| formula | space group | method | result |
|---|---|---|---|
| Ti5RhPt4 | P4/mmm | r2SCAN | Ti 3d partial density of states at the Fermi level per eV per Ti atom 0.94; Rh 4d partial density of states at the Fermi level per eV per Rh atom 0.27; Pt 5d partial density of states at the Fermi level per eV per Pt atom 0.21 |
| Mn2WAl | Fm-3m | r2SCAN | Mn 3d partial density of states at the Fermi level per eV per Mn atom 0.35; W 5d partial density of states at the Fermi level per eV per W atom 0.42; Al 3p partial density of states at the Fermi level per eV per Al atom 0.15 |